Q: What does transition-state theory on r²SCAN+rVV10 give for the reaction O-H* + CoCp2 → O-Co(C5H5)* + CpH (CoCp2 = bis(cyclopentadienyl)cobalt) at a full inhibitor layer of (dimethylamino)trimethylsilane (bound by SiMe3(NMe2) + H* → SiC3H9* + C2H7N; 2.8 per nm²) on non-crystalline SiO2 with 4.1 surface OH groups per square nanometer (1.45 nm² cell, gas at 10 Pa) (remark: not checked against measurements; a higher saddle may lie on the way; from a constrained structure, not a true saddle; one patch of a glass that a learned potential made; the slab has a lower form; with estimated vibrations)?
A: The Arrhenius activation energy of the surface reaction starting from the adsorbed state at 250 °C is 2.84 eV, the log10 of the frequency factor for reaction of the adsorbed molecule in s⁻¹ at 250 °C is 11.2, the log10[k(250 °C)/s⁻¹] for the adsorbed precursor state reacting is -16.1 and the log10 of the reaction probability per surface collision at 250 °C is -28.4.